compound & space group & system & functional & remark & result \\
\hline
TiCo6Al5 & Cmmm & neutral Co-on-Al antisite (site 1 of 3), 36-atom cell, from the pure elements & r2SCAN+rVV10 & doubtful: it includes the strain energy of another functional's geometry & ΔE$_f$ 0.8 eV \\
Pd-Ni-Au compound Pd$_2$NiAu & No. 166 & - & MACE-MPA-0 (machine-learned potential) & - & G$_{Hill}$ 45.77 GPa; Young's modulus (Voigt–Reuss–Hill average) 125.0 GPa; C$_{11}$ 227.5 GPa; C$_{12}$ 121.2 GPa; C$_{13}$ 111.3 GPa; C$_{33}$ 247.0 GPa \\
Cd3Zn3S4Se2 & P-4m2 & P substituting for Se, 1 in 4 & GGA-PBEsol & doubtful & total spin magnetic moment of the cell 0.093 μ_B; maximum atom-resolved spin moment 0.019 μ_B \\
Ti-Mo compound Ti$_3$Mo$_{13}$ & No. 38 & neutral vacancy on the Mo sublattice (site 4 of 7), 32-atom simulation cell, Ti-rich chemical potentials & r²SCAN & - & ΔE$_f$ 3.7 eV \\
gallium aluminum arsenide (Ga$_4$Al$_3$As$_7$) & No. 146 & neutral vacancy on the As sublattice (next to 1 Al and 3 Ga), 42-atom cell, chemical potentials of the pure elements & GGA-PBEsol & doubtful & ΔE$_f$ 3.4 eV \\
Zr-Co-Sn compound Zr$_2$Co$_2$Sn & No. 127 & (1 0 0) surface plane, 3.5 Å thick layer & r²SCAN & - & DOS near E$_F$ (about ±0.2 eV) 0.893 states/eV per atom \\
H$_2$MoO$_3$Cl$_2$ & No. 31 & Ta incorporated on the Mo sublattice, 1 out of 4 & PBEsol+SOC & - & total spin magnetic moment of the cell 1.002 μ_B; maximum atom-resolved spin moment 0.517 μ_B; magnitude of the largest atomic orbital magnetic moment 0.006 μ_B \\
Cu-Ga-Al compound CuGaAl & No. 129 & - & r²SCAN & - & DOS near E$_F$ (about ±0.2 eV) 0.264 states/eV per atom \\